DFT results

MPB, on r2SCAN with the gap of G₀W₀@r2SCAN run on MgCd2Te3 in Cc, gap: G0W0 finished: lower wavelength bound of a waveguide's anomalous-dispersion regime = 837 nm
MPB, on r2SCAN run on HgO4Te in C2/c, gap: own finished: lower wavelength bound of a waveguide's anomalous-dispersion regime = 796 nm
MPB, on r2SCAN with the gap of HSE06 run on Ba3GeO4 in Pmn2_1 finished: lower wavelength bound of a waveguide's anomalous-dispersion regime = 901 nm
MPB, on r2SCAN with the gap of HSE06 run on Sr3Sc2Ge3O12 in Ia-3d finished: lower wavelength bound of a waveguide's anomalous-dispersion regime = 604 nm
MPB, on r2SCAN+rVV10 with the gap of HSE06 run on Mg4SeTe3 in P-4m2 finished: lower wavelength bound of a waveguide's anomalous-dispersion regime = 793 nm
MPB, on r2SCAN with the gap of HSE06 run on silver zinc indium sulfide (Ag2ZnIn2S5) in C222_1 finished: lower wavelength bound of a waveguide's anomalous-dispersion regime = 1032 nm
MPB, on r2SCAN with the gap of HSE06 run on calcium bismuth telluride (Ca3Bi2Te6) in R-3m finished: lower wavelength bound of a waveguide's anomalous-dispersion regime = 913 nm
MPB, on r2SCAN with the gap of HSE06 run on In4S9Sb2 in P-3c1 finished: lower wavelength bound of a waveguide's anomalous-dispersion regime = 992 nm
MPB, on r2SCAN with the gap of HSE06 run on AlTa2O6 in P42/mnm finished: lower wavelength bound of a waveguide's anomalous-dispersion regime = 1425 nm
MPB, on r2SCAN+rVV10 with the gap of HSE06 run on BaSnS3 in Pnma finished: lower wavelength bound of a waveguide's anomalous-dispersion regime = 831 nm
MPB, on r2SCAN with the gap of HSE06 run on double perovskite Ba2MgWO6 in Fm-3m finished: lower wavelength bound of a waveguide's anomalous-dispersion regime = 637 nm
MPB, on r2SCAN with the gap of HSE06 run on spinel silver tungstate, gap: own finished: lower wavelength bound of a waveguide's anomalous-dispersion regime = 636 nm
MPB, on r2SCAN+rVV10 with the gap of HSE06 run on barium zirconium sulfide (Ba3Zr2S7) in I4/mmm (remark: the shortest wavelength that was tried) finished: lower wavelength bound of a waveguide's anomalous-dispersion regime = 1108 nm
MPB, on r2SCAN with the gap of HSE06 run on strontium lanthanum aluminum oxide (SrLaAl3O7) in Cmm2 finished: lower wavelength bound of a waveguide's anomalous-dispersion regime = 623 nm
MPB, on r2SCAN with the gap of HSE06 run on titanium tin oxide (Ti4SnO10) in P-1 finished: lower wavelength bound of a waveguide's anomalous-dispersion regime = 640 nm
MPB, on r2SCAN with the gap of HSE06 run on silver zinc gallium sulfide (AgZn3GaS5) in P1 finished: lower wavelength bound of a waveguide's anomalous-dispersion regime = 714 nm
MPB, on r2SCAN with the gap of HSE06 run on Ca2ScNbO6 in P21/c finished: lower wavelength bound of a waveguide's anomalous-dispersion regime = 626 nm
MPB, on r2SCAN+rVV10 with the gap of HSE06 run on barium bismuth nitride (Ba3BiN) in P6_3/mmc finished: lower wavelength bound of a waveguide's anomalous-dispersion regime = 1083 nm
MPB, on r2SCAN run on BaBiLuO6Sr in Pc, gap: own finished: lower wavelength bound of a waveguide's anomalous-dispersion regime = 919 nm
MPB, on r2SCAN with the gap of HSE06 run on Y6WO12 in R-3 finished: lower wavelength bound of a waveguide's anomalous-dispersion regime = 619 nm
MPB, on r2SCAN with the gap of HSE06 run on In2S4Te in I4/m finished: lower wavelength bound of a waveguide's anomalous-dispersion regime = 757 nm
MPB, on r2SCAN with the gap of HSE06 run on MgZr(BO3)2 in R-3 finished: lower wavelength bound of a waveguide's anomalous-dispersion regime = 580 nm
MPB, on r2SCAN+rVV10 with the gap of HSE06 run on defect chalcopyrite cadmium indium telluride in I-4 finished: lower wavelength bound of a waveguide's anomalous-dispersion regime = 969 nm
MPB, on r2SCAN with the gap of HSE06 run on sodium strontium titanium arsenide (Na4Sr2TiAs4) in Cmc2_1 finished: lower wavelength bound of a waveguide's anomalous-dispersion regime = 1016 nm